Task: estimate the DFT (PBEsol) result for the (110) surface of Sc3ZnAl2 [P4/mmm] (9.3 Å film) (remark: doubtful: the cells may differ in a second way, such as a distortion that only some of them made, so their differences needn't come from the stated change).
Answer: surface energy σ 1.46 J/m^2

Task: estimate the hybrid DFT (HSE06) result for the (001) surface of KAsF6 (potassium hexafluoroarsenate) [C2/m] (12.6 Å film).
Answer: surface energy σ 0.05 J/m^2

Q: What does BLYP give for an Al6Cu2CoRu(11-20) slab [P3m1] (8.2 Å film) (remark: doubtful: it includes the strain energy of another functional's geometry)?
A: The surface energy σ is 1.02 J/m^2.

Task: estimate the DFT (r2SCAN) result for a Ga2NiY(001) slab [Cmcm] (13.1 Å film).
Answer: surface energy σ 1.62 J/m^2

Q: What does DFT (PBEsol) give for an Al3NiCo(010) slab [Imm2] (3.6 Å film)?
A: The surface energy σ is 1.90 J/m^2.

Q: What does DFT (PBEsol) give for a SnIn(001) slab [Pmmn] (13.4 Å film)?
A: The surface energy σ is 0.44 J/m^2.

Q: What does DFT (r2SCAN) give for the (010) surface of Ca2Ni [Pnma] (5.9 Å film)?
A: The surface energy σ is 0.69 J/m^2.

Q: What does SCAN+rVV10 give for a Pt2Sc3(10-10) slab [P-3m1] (7.9 Å film) (remark: doubtful: it includes the strain energy of another functional's geometry)?
A: The surface energy σ is 2.01 J/m^2.

Q: What does DFT (r2SCAN) give for an AgCoHf4(110) slab [P4/mmm] (8.9 Å film) (remark: doubtful: it includes the strain energy of another functional's geometry)?
A: The surface energy σ is 2.04 J/m^2.

Task: estimate the hybrid DFT (HSE06) result for the (110) surface of Zn2SnSiN4 [Pmn21] (8.4 Å film).
Answer: surface energy σ 1.64 J/m^2

Q: What does r2SCAN+D4 give for the (100) surface of InAl2P2As [I-4m2] (8.0 Å film)?
A: The surface energy σ is 0.96 J/m^2.

Q: What does vdW-DF2 give for an Y6C2PS3(010) slab [C2/m] (11.3 Å film) (remark: doubtful: it includes the strain energy of another functional's geometry)?
A: The surface energy σ is 1.77 J/m^2.